| Compound | Case | Theory | Remark | Distance from In to its nearest bonded P neighbour [angstrom] | Longest In–P bond [angstrom] | In–O(ads) bond length [angstrom] |
|---|---|---|---|---|---|---|
| clean InP(110) | surface In atom (bonded to 2 P, and to O of the adsorbate; 0.6 Å below the adsorbate-free surface's top heavy atom) beside reacted RuO4 (split into O3Ru (on In and P) and O (on In and P)), coverage 0.68 per nm² | r²SCAN+rVV10 | other products may be lower | 2.43 | 2.46 | 2.12 |